Computed values

formula  theory  shortest bond from adsorbate Ru to surface Al [Å]  shortest bond from adsorbate Ru to surface Ru [Å]  shortest bond from adsorbate C to surface Ru [Å]  shortest bond from adsorbate H to surface Ru [Å]  shortest bond from adsorbate Cl to surface Ru [Å]  Ru-C bond length within the adsorbate [Å]
Ru(CH3CH(CH2)CH3)Cl3 on Al/Ru-terminated RuAl(110)  rev-vdW-DF2  2.32  2.84  2.34  1.76  2.37  2.10